First-principles data

r2SCAN gives monoclinic ZnCd2MgSe4 (space group Pm, monoclinic) a ΔE relative to the Amm2 configuration of 6.364 meV/atom.
PBEsol predicts that orthorhombic ZnFe2LiAs2 (space group Pmma, orthorhombic) (biaxially strained by +2% in the (001) plane, cell otherwise fixed) (remark: doubtful) has a total energy per atom referenced to zero strain of 7.453 meV/atom.
PBEsol gives a nanosheet of VSe2 (+1.5% equibiaxial in-plane strain) (remark: not the ground state) a nearest-neighbor distance averaged over all atoms of 2.472 Å, a z_max − z_min of the atomic positions of 3.131 Å, a shortest V–neighbor distance in the first coordination shell of 2.472 Å and a maximum first-shell V–neighbour separation r_max of 2.472 Å.
MACE-MPA-0 (machine-learned potential) gives tetragonal NbScPb2O6 (space group P4/mmm, tetragonal) an atomic volume of 13.9 Å³ per atom.